MgY2NiCu in Cmmm by DFT-PBEsol => D_calc 5.363 g/cm³, nearest-neighbor distance averaged over all atoms 2.726 Å, length of lattice vector a 10.47 Å, cell parameter along the b axis 10.68 Å, unit cell dimension c 3.593 Å, mean separation ⟨d⟩ between copper and its 9 closest neighbors 2.886 Å
Ni2PdSb4 in C2/m by DFT-PBEsol => D_calc 8.729 g/cm³, nearest-neighbor distance averaged over all atoms 2.625 Å, length of lattice vector a 12.53 Å, cell parameter along the b axis 4.070 Å, unit cell dimension c 5.506 Å, angle β between the conventional lattice vectors a and c 105.5 deg
luzonite-type Ga3InP4 in P-43m by DFT-PBE => D_calc 4.186 g/cm³, nearest-neighbor distance averaged over all atoms 2.420 Å, length of lattice vector a 5.622 Å, mean separation ⟨d⟩ between indium and its 4 closest neighbors 2.532 Å, mean separation ⟨d⟩ between gallium and its 4 closest neighbors 2.404 Å
chalcopyrite copper gallium selenide in I-42d by DFT-PBEsol => D_calc 5.630 g/cm³, nearest-neighbor distance averaged over all atoms 2.394 Å, length of lattice vector a 5.570 Å, unit cell dimension c 11.07 Å, mean separation ⟨d⟩ between copper and its 4 closest neighbors 2.381 Å [observed: density = 5.56 g/cm³ (chalcopyrite), a = 5.614 Å]
SrCa3As2H2 in Fmmm by DFT-PBEsol => D_calc 3.331 g/cm³, nearest-neighbor distance averaged over all atoms 2.539 Å, length of lattice vector a 7.794 Å, cell parameter along the b axis 9.497 Å, unit cell dimension c 9.690 Å, mean separation ⟨d⟩ between strontium and its 2 closest neighbors 2.462 Å
TaNb2Ge6 in C222 by DFT-PBEsol => D_calc 9.347 g/cm³, nearest-neighbor distance averaged over all atoms 2.656 Å, length of lattice vector a 4.939 Å, cell parameter along the b axis 8.555 Å, unit cell dimension c 6.748 Å, mean separation ⟨d⟩ between tantalum and its 10 closest neighbors 2.781 Å
H4LiNa3 in Pm-3m by DFT-PBE => D_calc 1.301 g/cm³, nearest-neighbor distance averaged over all atoms 2.336 Å, length of lattice vector a 4.673 Å, mean separation ⟨d⟩ between sodium and its 6 closest neighbors 2.336 Å, mean separation ⟨d⟩ between lithium and its 6 closest neighbors 2.336 Å
Sc2TaNbO8 in P1 by DFT-PBEsol => D_calc 6.355 g/cm³, nearest-neighbor distance averaged over all atoms 1.988 Å, length of lattice vector a 4.996 Å, cell parameter along the b axis 5.070 Å, unit cell dimension c 5.140 Å, mean separation ⟨d⟩ between tantalum and its 7 closest neighbors 2.057 Å
PdPt3 in Pm-3m by DFT-PBE => D_calc 18.53 g/cm³, nearest-neighbor distance averaged over all atoms 2.798 Å, length of lattice vector a 3.958 Å, mean separation ⟨d⟩ between platinum and its 12 closest neighbors 2.798 Å, mean separation ⟨d⟩ between palladium and its 12 closest neighbors 2.798 Å
BaSrTiZrO6 in Pmmm by DFT-PBEsol => D_calc 5.738 g/cm³, nearest-neighbor distance averaged over all atoms 2.161 Å, length of lattice vector a 4.074 Å, cell parameter along the b axis 5.713 Å, unit cell dimension c 5.719 Å, mean separation ⟨d⟩ between barium and its 12 closest neighbors 2.879 Å
Ge3N8SiSn2 in C2 by DFT-PBE => D_calc 5.673 g/cm³, nearest-neighbor distance averaged over all atoms 1.852 Å, length of lattice vector a 9.989 Å, cell parameter along the b axis 6.955 Å, unit cell dimension c 7.056 Å, angle β between the conventional lattice vectors a and c 134.7 deg
Al2AsP in P-4m2 by DFT-PBEsol => D_calc 3.065 g/cm³, nearest-neighbor distance averaged over all atoms 2.400 Å, mean separation ⟨d⟩ between phosphorus and its 4 closest neighbors 2.386 Å, mean separation ⟨d⟩ between arsenic and its 4 closest neighbors 2.442 Å